[SevenNet-0+D3(BJ) (machine-learned potential)] Cd₃Be₂Se₅ [Imm2, #44]: lowest optical phonon at the zone centre (negative if imaginary) = 29.73 cm⁻¹
[MACE-MPA-0 (machine-learned potential)] YNiLi [Pmma] (remark: doubtful: it relaxed to a cell whose proportions differ from the given one's by over 8%): lowest optical phonon at the zone centre (negative if imaginary) = 16.02 cm⁻¹
[MEAM (force field)] Ni₂FeCo [I4̄m2, #119]: lowest optical phonon at the zone centre (negative if imaginary) = 213.5 cm⁻¹
[DFT-PBEsol] neptunium nitride [P6₃/mmc, #194]: lowest optical phonon at the zone centre (negative if imaginary) = 44.94 cm⁻¹
[HSE06+D3] Kr [P63/mmc], +2% uniaxial strain along [1-100], other dimensions held: lowest optical phonon at the zone centre (negative if imaginary) = 16.60 cm⁻¹
[PET-OMat-S (machine-learned potential)] PdAuSn₄ [P4/mmm, #123]: lowest optical phonon at the zone centre (negative if imaginary) = 27.20 cm⁻¹
[PET-OMat-S+D3(BJ) (machine-learned potential)] Al3As2Sb [P31m]: lowest optical phonon at the zone centre (negative if imaginary) = 56.23 cm⁻¹
[PET-OMat-S (machine-learned potential)] Mg3Cd2HgSe6 [P3m1]: lowest optical phonon at the zone centre (negative if imaginary) = 20.16 cm⁻¹